DFT results

| formula | symmetry | theory | lowest q = 0 optical phonon frequency ν_opt (minus sign if imaginary) [cm^-1] |
|---|---|---|---|
| CoPt2NiAl4 | No. 107 | PET-OMat-S (machine-learned potential) | 85.43 |
| Cr3Ru3P2 | No. 6 | PET-OMat-S (machine-learned potential) | 102.3 |